Formula & Space group & System & Method & Remark & Result \\
\hline
MgZn7O8 & C2/m & substitutional Cd on the Zn site (Cd_{Zn}) (site 1 of 4), 1 out of 21 & DFT (LDA) & - & computed width of the largest electronic gap close to EF 0.978 eV; computed gap between the highest occupied and lowest unoccupied levels 0.978 eV \\
Y3Fe4Ga4 & I-43m & - & PET-OMat-S (machine-learned potential) & - & minimum optical phonon frequency ω_min at the Γ point (imaginary modes negative) 69.83 1/cm \\
Ga4AlP2As3 & Imm2 & Te substituting for As (site 2 of 3), 1 in 15 & DFT (r2SCAN) & - & computed width of the largest electronic gap close to EF 1.509 eV; computed gap between the highest occupied and lowest unoccupied levels 0.000 eV \\
CuAuSn8 & C222 & - & PET-OMAD-S (machine-learned potential) & - & frequency of the highest optical mode at Γ in the computed cell 154.2 1/cm; mixing energy relative to AuSn4 and CuSn4 in the Ccce structure -0.193 meV per atom \\
La4Sb3Bi & I4/mmm & substitutional Te on the Sb site (Te_{Sb}) (site 2 of 2), 1 out of 12 & r2SCAN+SOC & - & density of states within about 0.4 eV of the Fermi energy 0.184 states/eV per atom \\
NbW2Mo3 (010) surface & Cmmm & slab thickness = 4.7 Å & PET-MAD-S 1.6 (machine-learned potential) & - & γ_surf 3.95 J m-2 \\
Na2CuF4 (010) surface & P2_1/c & slab thickness = 9.2 Å & DFT (r2SCAN) & - & γ_surf 0.57 J m-2 \\
Zr2TaC2N (11-20) surface & P3m1 & slab thickness = 9.7 Å & DFT (PBEsol) & - & density of states within about 0.2 eV of the Fermi energy 0.372 states/eV per atom \\
Sr8MgIn2 (010) surface & Immm & slab thickness = 9.6 Å & DFT (PBEsol) & - & E_vac − EF 2.54 eV \\
In4P3As (11-20) surface & R3m & slab thickness = 4.2 Å & MACE-MPA-0+D3(BJ) (machine-learned potential) & - & γ_surf 0.65 J m-2 \\
Na2YbCdSb2 & Pmc2_1 & substitutional Ag on the Cd site (Ag_{Cd}), 1 out of 4 & N12 & doubtful; 4f moments left out & total magnetic moment per cell 0.000 μB; largest atomic spin magnetic moment 0.000 μB \\
Sr3Pd2Ge4 & - & (110) film, about 8 Å thick (on the ordered crystal's own axes), with Pt for the outermost Pd & hybrid DFT (HSE06) & - & computed band gap 0.00 eV \\
Ti3MoGa2 & Cmmm & - & DFT (r2SCAN) & - & length of lattice vector a 4.293 Å; unit-cell parameter b 12.95 Å; c-axis lattice parameter 3.371 Å; crystallographic density Dx 6.717 g/cm³; mean nearest-neighbour (NN) spacing 2.689 Å; shortest interatomic contact 2.648 Å \\
B2CSe & I-42d & - & DFT (PBEsol) & - & onset of the high-absorption region (α ≥ 10/μm) 3.832 eV; optical reflectance for 589 nm light 27.73 %; index of refraction n for 589 nm light 3.225; k at 589 nm 0.008; index of refraction n for 193 nm light 3.330; k at 193 nm 2.986 \\
AuIn4Sb (11-20) surface & R-3m & slab thickness = 4.6 Å & DFT (PBEsol) & doubtful & E_vac − EF 4.25 eV \\
Sc6ZnBi2 & P-62m & - & DFT (r2SCAN) & - & density of states within about 0.4 eV of the Fermi energy 1.158 states/eV per atom \\
Y4CoPd (001) surface & C2/c & slab thickness = 7.6 Å & r2SCAN+rVV10 & - & density of states within about 0.2 eV of the Fermi energy 0.945 states/eV per atom \\
Gd2B3C2 (010) surface & Cmmm & slab thickness = 13.6 Å & DFT (r2SCAN) & - & E_vac − EF 4.61 eV \\
RbAlSbH (11-20) surface & R3m & slab thickness = 4.4 Å & DFT (LDA) & - & E_vac − E_CBM 2.22 eV \\
CaMg2Cu2 (110) surface & Cmc2_1 & slab thickness = 8.1 Å & DFT (r2SCAN) & - & γ_surf 0.98 J m-2 \\
Ba2PoMnO6 & Fm-3m & neutral vacancy on the Po sublattice (V_{Po}), 40-atom host supercell & DFT (PBEsol) & not the ground state; doubtful & total magnetic moment per cell 8 μB \\
K4NaLiP2 & C2/m & - & hybrid DFT (HSE06) & doubtful: it includes the strain energy of another functional's geometry & mixing energy relative to K2NaP and K2LiP in the P63/mmc structure 6.356 meV per atom \\
Heusler LiNi2Ge & Fm-3m & neutral Ge vacancy, 32-atom cell, from the pure elements & PET-OMat-S (machine-learned potential) & - & formation energy 3.07 eV \\
Ca3SiO & Pm-3m & As substituting for Si, 1 in 7 & DFT (PBEsol) & - & ΔE_sub -1.03 eV \\